1. rhombohedral Cu2In in #160: BEEF-vdW isotropically averaged Drude plasma energy 8.040 eV, Drude plasma frequency for light polarized in the basal plane 7.923 eV, Drude plasma frequency for light polarized along c 8.269 eV, directionally averaged resistivity–mean free path product 8.919 10⁻¹⁶ Ω m², basal-plane ρλ 9.040 10⁻¹⁶ Ω m², ρ_0 × λ (∥ c) 8.689 10⁻¹⁶ Ω m²
2. trigonal Ga2NP in #156, ε_biax = +2.4% in the (10-10) plane: r2SCAN meta-GGA isotropically averaged Drude plasma energy 1.705 eV, directionally averaged resistivity–mean free path product 93.02 10⁻¹⁶ Ω m², E(ε) − E(0) 13.35 meV per atom, average in-plane stress (σ_xx + σ_yy)/2 (tensile > 0) 5.553 GPa
3. Ba4As in Pm-3m: DFT (PBEsol) isotropically averaged Drude plasma energy 2.172 eV, directionally averaged resistivity–mean free path product 28.66 10⁻¹⁶ Ω m², Poisson's ratio ν_H in the Hill approximation 0.272, isotropic aggregate V_P 2.744 km s⁻¹, aggregate shear-wave velocity V_S 1.535 km s⁻¹, Debye temperature from elastic constants 135.2 K
4. rhombohedral SrIr2Zn in #166: r2SCAN meta-GGA (remark: doubtful: two programs disagree under PBEsol) isotropically averaged Drude plasma energy 2.605 eV, ρ_0 × λ (∥ c) 251.8 10⁻¹⁶ Ω m²
5. cubic Ba3PtN in #221: DFT (PBEsol) isotropically averaged Drude plasma energy 3.185 eV, directionally averaged resistivity–mean free path product 23.69 10⁻¹⁶ Ω m², Poisson's ratio ν_H in the Hill approximation 0.317, isotropic aggregate V_P 3.010 km s⁻¹, aggregate shear-wave velocity V_S 1.557 km s⁻¹, Debye temperature from elastic constants 167.8 K
6. MgLaNiSi2 in I-4m2: r2SCAN meta-GGA (remark: doubtful) isotropically averaged Drude plasma energy 3.679 eV, Drude plasma frequency for light polarized in the basal plane 3.867 eV
7. tetragonal ScPd2Sb in #139: r2SCAN meta-GGA (remark: doubtful) isotropically averaged Drude plasma energy 1.844 eV, Drude plasma frequency for light polarized in the basal plane 1.768 eV
8. tetragonal HfAgCu in #129: DFT (PBEsol) isotropically averaged Drude plasma energy 3.052 eV, Drude plasma frequency for light polarized in the basal plane 3.426 eV, Drude plasma frequency for light polarized along c 2.115 eV, directionally averaged resistivity–mean free path product 21.29 10⁻¹⁶ Ω m², basal-plane ρλ 16.35 10⁻¹⁶ Ω m², ρ_0 × λ (∥ c) 53.72 10⁻¹⁶ Ω m²
9. tetragonal BaSrGa2Sn2 in #99: DFT (PBEsol) isotropically averaged Drude plasma energy 3.708 eV, Drude plasma frequency for light polarized in the basal plane 4.326 eV, Drude plasma frequency for light polarized along c 1.957 eV, directionally averaged resistivity–mean free path product 21.41 10⁻¹⁶ Ω m², basal-plane ρλ 16.90 10⁻¹⁶ Ω m², ρ_0 × λ (∥ c) 46.01 10⁻¹⁶ Ω m²
10. B11 TiAg in #129: r2SCAN meta-GGA isotropically averaged Drude plasma energy 4.386 eV, Drude plasma frequency for light polarized in the basal plane 4.785 eV, Drude plasma frequency for light polarized along c 3.451 eV, directionally averaged resistivity–mean free path product 18.03 10⁻¹⁶ Ω m², basal-plane ρλ 16.73 10⁻¹⁶ Ω m², ρ_0 × λ (∥ c) 21.36 10⁻¹⁶ Ω m²
11. cubic BaSrGa4 in #216: DFT (PBEsol) isotropically averaged Drude plasma energy 5.451 eV, directionally averaged resistivity–mean free path product 12.03 10⁻¹⁶ Ω m², Poisson's ratio ν_H in the Hill approximation 0.218, isotropic aggregate V_P 3.827 km s⁻¹, aggregate shear-wave velocity V_S 2.298 km s⁻¹, Debye temperature from elastic constants 266.4 K
12. hexagonal TiAgIn in #194: r2SCAN meta-GGA (remark: doubtful: a missing or small moment may come from starting with too little spin, or none) isotropically averaged Drude plasma energy 3.965 eV, Drude plasma frequency for light polarized in the basal plane 2.532 eV, Drude plasma frequency for light polarized along c 5.860 eV
13. Zr2AgAl in Pmmm: r2SCAN meta-GGA (remark: doubtful) isotropically averaged Drude plasma energy 5.092 eV
14. cubic TaPtCu4 in #216: DFT (PBEsol) isotropically averaged Drude plasma energy 3.925 eV, directionally averaged resistivity–mean free path product 11.33 10⁻¹⁶ Ω m², Poisson's ratio ν_H in the Hill approximation 0.305, isotropic aggregate V_P 5.072 km s⁻¹, aggregate shear-wave velocity V_S 2.684 km s⁻¹, Debye temperature from elastic constants 383.8 K
15. AlB2-type TiB2 in P6/mmm: r2SCAN meta-GGA (remark: doubtful) isotropically averaged Drude plasma energy 3.700 eV, Drude plasma frequency for light polarized along c 3.514 eV
16. cubic MgV3N in #221: DFT (PBEsol) isotropically averaged Drude plasma energy 3.464 eV, directionally averaged resistivity–mean free path product 7.495 10⁻¹⁶ Ω m², Poisson's ratio ν_H in the Hill approximation 0.380, isotropic aggregate V_P 7.128 km s⁻¹, aggregate shear-wave velocity V_S 3.139 km s⁻¹, Debye temperature from elastic constants 455.8 K
17. tetragonal CuNbGe in #139: r2SCAN meta-GGA (remark: doubtful) isotropically averaged Drude plasma energy 3.091 eV, Drude plasma frequency for light polarized in the basal plane 3.247 eV, Drude plasma frequency for light polarized along c 2.753 eV, ρ_0 × λ (∥ c) 39.29 10⁻¹⁶ Ω m²
18. orthorhombic NiP2 in #58: DFT (PBEsol) (remark: doubtful: two programs disagree under PBEsol) isotropically averaged Drude plasma energy 2.895 eV, directionally averaged resistivity–mean free path product 27.49 10⁻¹⁶ Ω m²
19. tetragonal CdSn3 in #139, at the lattice parameters of InSn3: DFT (PBEsol) isotropically averaged Drude plasma energy 8.704 eV, Drude plasma frequency for light polarized in the basal plane 8.346 eV, Drude plasma frequency for light polarized along c 9.378 eV, directionally averaged resistivity–mean free path product 8.178 10⁻¹⁶ Ω m², basal-plane ρλ 8.801 10⁻¹⁶ Ω m², ρ_0 × λ (∥ c) 7.165 10⁻¹⁶ Ω m²
20. cubic ScZrMo4 in #216: DFT (PBEsol) isotropically averaged Drude plasma energy 4.970 eV, directionally averaged resistivity–mean free path product 10.39 10⁻¹⁶ Ω m², Poisson's ratio ν_H in the Hill approximation 0.351, isotropic aggregate V_P 5.765 km s⁻¹, aggregate shear-wave velocity V_S 2.760 km s⁻¹, Debye temperature from elastic constants 354.6 K
21. cubic Sr4Zn in #221, at the lattice parameters of Sr4Ag: r2SCAN meta-GGA isotropically averaged Drude plasma energy 2.987 eV, directionally averaged resistivity–mean free path product 18.98 10⁻¹⁶ Ω m²
22. tetragonal Ag2CuRu in #119: DFT (PBEsol) isotropically averaged Drude plasma energy 3.102 eV, Drude plasma frequency for light polarized in the basal plane 3.235 eV, Drude plasma frequency for light polarized along c 2.816 eV, directionally averaged resistivity–mean free path product 13.29 10⁻¹⁶ Ω m², basal-plane ρλ 12.63 10⁻¹⁶ Ω m², ρ_0 × λ (∥ c) 14.85 10⁻¹⁶ Ω m²
23. trigonal In2GaNSb2 in #156, ε_biax = +3% in the (11-20) plane: r2SCAN meta-GGA isotropically averaged Drude plasma energy 2.001 eV, directionally averaged resistivity–mean free path product 71.14 10⁻¹⁶ Ω m², E(ε) − E(0) 12.76 meV per atom, average in-plane stress (σ_xx + σ_yy)/2 (tensile > 0) 2.424 GPa
24. tetragonal YNbSi in #129: DFT (PBEsol) isotropically averaged Drude plasma energy 3.558 eV, Drude plasma frequency for light polarized in the basal plane 3.525 eV, Drude plasma frequency for light polarized along c 3.623 eV, directionally averaged resistivity–mean free path product 12.90 10⁻¹⁶ Ω m², basal-plane ρλ 12.93 10⁻¹⁶ Ω m², ρ_0 × λ (∥ c) 12.84 10⁻¹⁶ Ω m²
25. cubic NbRhCu4 in #216: r2SCAN meta-GGA isotropically averaged Drude plasma energy 2.175 eV, directionally averaged resistivity–mean free path product 41.41 10⁻¹⁶ Ω m²
26. hexagonal ZrPdSn in #186: DFT (PBEsol) (remark: doubtful) isotropically averaged Drude plasma energy 2.036 eV, Drude plasma frequency for light polarized along c 1.661 eV, ρ_0 × λ (∥ c) 40.86 10⁻¹⁶ Ω m²
27. Ru2Pt in C2/c: r2SCAN meta-GGA (remark: doubtful) isotropically averaged Drude plasma energy 4.882 eV, directionally averaged resistivity–mean free path product 8.152 10⁻¹⁶ Ω m²
28. cubic WMo in #227: DFT (PBEsol) isotropically averaged Drude plasma energy 7.714 eV, directionally averaged resistivity–mean free path product 7.536 10⁻¹⁶ Ω m²
29. HfZrGe2As2 in P4mm: r2SCAN meta-GGA isotropically averaged Drude plasma energy 5.173 eV, Drude plasma frequency for light polarized in the basal plane 6.086 eV, Drude plasma frequency for light polarized along c 2.492 eV, directionally averaged resistivity–mean free path product 15.37 10⁻¹⁶ Ω m², basal-plane ρλ 11.35 10⁻¹⁶ Ω m², ρ_0 × λ (∥ c) 52.88 10⁻¹⁶ Ω m²
30. cubic CdY3C in #221, at the lattice parameters of MgY3C: DFT (PBEsol) isotropically averaged Drude plasma energy 2.166 eV, directionally averaged resistivity–mean free path product 14.34 10⁻¹⁶ Ω m²
31. In3NAsSb in P3m1, -1% uniaxial strain along [1-100]: DFT (PBEsol) (remark: doubtful) isotropically averaged Drude plasma energy 2.182 eV
32. orthorhombic ScZr3 in #25, at the lattice parameters of YZr3: DFT (PBEsol) isotropically averaged Drude plasma energy 2.780 eV, directionally averaged resistivity–mean free path product 22.98 10⁻¹⁶ Ω m²